Calculated properties

Crystal; Space group; Theory; Remark; Result; lab value
LiCu3HfTe4; P-43m; r2SCAN+rVV10; -; magnetic moment per atom 0.00 Bohr magnetons per atom; -
TlAgCdSe2; P2/m; r2SCAN+rVV10; -; E_form -0.44 eV atom⁻¹; -
CaCuSb2; P4/nmm; GGA-PBEsol; -; "density ρ 6.30 g/cm^3; D(EF) 0.38 per eV per atom"; -
Li6Ca2CdO6; R-3; r²SCAN; -; "conduction-band density of states effective mass 0.58 mₑ; effective electron mass mn* in the direction of lowest mass 0.57 mₑ; largest principal value of the conduction-band effective mass tensor 0.65 mₑ; energy of the next band above the CBM at the same k-point, relative to the CBM 2.78 eV; hole density-of-states effective mass 15.10 mₑ; mh* along the lightest direction 3.76 mₑ"; -
ordered BiBr1.5Cl1.5; P-31m; r2SCAN+rVV10; -; E_form -1.00 eV atom⁻¹; -
La6MgSn; Fm-3m; r²SCAN; -; magnetic moment per atom 0.15 Bohr magnetons per atom; -
TaCuGeSi; P4/nmm; r²SCAN; -; magnetic moment per atom 0.00 Bohr magnetons per atom; -
SrCu2O4; Fmmm; r²SCAN; -; E_form -1.44 eV atom⁻¹; -
KY(TeO3)2; Pnma; an independent-particle absorption spectrum (r2SCAN, shifted to HSE06's gap); -; "optical birefringence at 589 nm 0.109; refractive index at 589 nm 1.90; calculated offset of the absorption edge above Eg 0.35 eV"; -
Sc3Ru; I-42m; GGA-PBEsol; -; E_form -0.31 eV atom⁻¹; -
YTeCl; Pmmn; r2SCAN+rVV10; -; E_form -2.09 eV atom⁻¹; -
lithium tetrachloroaluminate; Pmn21; r2SCAN+rVV10; -; magnetic moment per atom 0.00 Bohr magnetons per atom; -
vacancy-ordered double perovskite cesium hafnium iodide; -; r2SCAN+rVV10; -; "density ρ 5.16 g/cm^3; energy above the convex hull of competing phases -69 meV per atom; cohesive energy per atom 3.34 eV atom⁻¹"; -
TlPbBr2Cl; Cmcm; r2SCAN+rVV10; -; static εr 18.7; -
Nb2BC; Cmcm; GGA-PBE; -; "density ρ 7.49 g/cm^3; energy above the convex hull of competing phases 29 meV per atom; cohesive energy per atom 7.69 eV atom⁻¹; D(EF) 0.36 per eV per atom"; -
Ca2Ni2GaC; Immm; r²SCAN; -; electrical resistivity at 300 K 12.2 uOhm cm; -
Th2Pb; I4/mmm; anisotropic Eliashberg theory in r2SCAN; -; anisotropic Eliashberg Tc (r2SCAN) 0.1 K; -
LaIn2Sn; P4/mmm; phonons alone in r2SCAN, at 300 K; -; electronic mean free path ℓ at T = 300 K calculated with r²SCAN 7.6 nm; -
Ca6Ti5GeO18; P21/c; r²SCAN; -; E_form -3.29 eV atom⁻¹; -
Y2Co2I; P63/mmc; r2SCAN+rVV10; -; "spectral bandwidth of optical hyperbolicity 0.17 eV; C* 1; lightness L* 72; redness (a*) 0.00; CIELAB yellow-blue coordinate b* 1; minimum plasma frequency over polarization directions 0.46 eV"; -
ScTeCl; Cmcm; derived from perturbation theory for the dielectric response (r2SCAN); -; "highest principal index of refraction 3.06; largest principal component of the Born dynamical charge on scandium 5.16 e"; -
ilmenite-type silver antimonate; -; r²SCAN; -; E_form -1.13 eV atom⁻¹; -
Cs2CuNbTe4; Fddd; r2SCAN+rVV10; without LO-TO splitting; ω_max(Γ) 268 cm⁻¹; -
thallium antimony sulfide; C2/c; HSE; -; calculated direct gap Eg^dir 1.67 eV; TlSbS2 (P-1): smallest direct gap 1.69 eV (300 K, reflectivity)